Calculated properties

| crystal | space group | case | functional | remark | result | lab value |
|---|---|---|---|---|---|---|
| cubic B6La | Pm-3m, cubic | - | GGA-PBEsol | - | ρ_calc 4.803 g/cc; nearest-neighbor distance averaged over all atoms 1.847 angstrom; unit-cell edge length a 4.130 angstrom; average distance from the La site to its 24 nearest neighbors 3.034 angstrom | density = 4.73 g/cm³, a = 4.157 Å (CaB6 type) |
| trigonal Al3AsPSb | P3m1, trigonal | - | PBEsol+D3 | - | me* 0.33 m0 | - |
| cubic ordered Mg0.5Zn0.5Al2O4 | F-43m, cubic | - | GGA-PBEsol | - | me* 0.36 m0 | - |
| Sr2PbTiO6 | P4/mmm | - | HSEsol | - | calculated min. direct gap 2.313 eV | - |
| trigonal S2Se6VW3 | P3m1, trigonal | - | PBE+D3(BJ) | - | volume 19 Å³/atom | - |
| trigonal HgSTe2Zn2 | P3m1, trigonal | - | PET-MAD-S 1.6 (machine-learned potential) | without LO-TO splitting | highest Γ-point phonon frequency 264 cm^-1 | - |
| orthorhombic ordered W0.25Mo0.75Se2 | Imm2, orthorhombic | - | rev-vdW-DF2 | - | volume 21 Å³/atom | - |
| PbAl2HfO6 | Imm2 | - | GGA-PBEsol | - | hole effective mass (harmonic mean over directions) 1.226 m0 | - |
| trigonal ordered Ga0.5Al0.5N | P3m1, trigonal | P3m1 configuration, 12% heteroatomic pairs | GGA-PBEsol | - | ρ_calc 4.745 g/cc; nearest-neighbor distance averaged over all atoms 1.912 angstrom; unit-cell edge length a 3.147 angstrom; unit cell dimension c 20.35 angstrom | - |
| wurtzite CdS | P63mc | -2.4% biaxial strain in the (11-20) plane | GGA-PBEsol | - | me* 0.12 m0 | unstrained CdS (P63mc): electron mass = 0.2 m_e (at Γ) |
| scheelite-type AsO4Sm | - | -3.6% [100] uniaxial strain, lateral dimensions fixed | GGA-PBEsol | - | nearest-neighbor distance averaged over all atoms 1.817 angstrom; shortest O–neighbor distance in the first coordination shell 1.710 angstrom; longest O bond length in the first coordination shell 1.713 angstrom | - |
| pyrite-type MgTe2 | Pa-3 | +1.5% biaxial strain in the (111) plane | LDA | - | energy relative to the unstrained structure 3.218 meV per atom; average in-plane stress (σxx + σyy)/2 (tensile > 0) 1.191 GPa | - |
| cubic EuO3Ti | Pm-3m, cubic | - | GGA-PBE | - | unit-cell edge length a 3.928 angstrom; ρ_calc 6.792 g/cc; nearest-neighbor distance averaged over all atoms 2.127 angstrom; shortest O–neighbor distance in the first coordination shell 1.964 angstrom; longest O bond length in the first coordination shell 1.964 angstrom | a = 3.905 Å (cubic perovskite), density = 6.952 g/cm³ (perovskite type, X-ray cell volume) |
| HgCd2ZnO4 | P3m1 | - | MACE-MPA-0 (machine-learned potential) | - | formation energy per atom -1.0 eV per atom | - |
| GaSb | P63/mmc | - | PW91 | doubtful: it includes the strain energy of another functional's geometry | energy difference ΔE with respect to the wurtzite phase 219.0 meV per atom | - |
| orthorhombic N3Sc2Y | Immm, orthorhombic | - | GGA-PBEsol | doubtful: it includes the strain energy of another functional's geometry | formation energy per atom -1.9 eV per atom | - |